DFT results

According to SevenNet-0 (machine-learned potential), Re2CoSn3 in Cmmm (on the lattice of Mn2CoSn3) (remark: without LO-TO splitting) has an ω_max(Γ) of 247 cm⁻¹.
According to r2SCAN, La₂GaAl₂Ge in P6̄m2 (+0.5% (0001) biaxial strain) (remark: without LO-TO splitting) has an ω_max(Γ) of 340 cm⁻¹.
At the HSE06 level, CdIn₄P₄S in R3m shows a theoretical minimum vertical band gap of 1.287 eV.
According to vdW-DF3-opt2, Zr4CN3 in Cmmm has a theoretical band gap of 0.00 eV.
At the HSE06 level, SnSi6C in P3m1 (remark: without LO-TO splitting) shows an ω_max(Γ) of 624 cm⁻¹.
According to r²SCAN+D3(BJ), LiBeAs in P4/nmm (+3% (100) biaxial strain) has an E_strain of 11.69 meV atom⁻¹ and an average of the two in-plane principal stresses (tension taken as positive) of 4.150 GPa.
At the PBEsol level, Hf2ZnN in R-3m (-2.4% biaxial strain in the (0001) plane) shows a softest optical mode frequency at q = 0 (negative if unstable) of 114.7 cm⁻¹.
According to HSE06, Ca₂ZnO₃ in C2/m has a theoretical minimum vertical band gap of 4.825 eV.
According to DSH, BeCdZn₂S₄ in R3m (-3% (0001) biaxial strain) has a theoretical minimum vertical band gap of 3.105 eV.
According to TM, KIrSe₂ in R3m has a heat of formation of -0.63 eV per atom.
According to GW (G0W0 from r²SCAN), NaLaIn₂Cl₆ in R3 has a theoretical minimum vertical band gap of 6.710 eV.
At the HSE06 level, Rb₂ZnSiTe₄ in I4̄2m shows an atomic volume of 34.8 A^3/atom.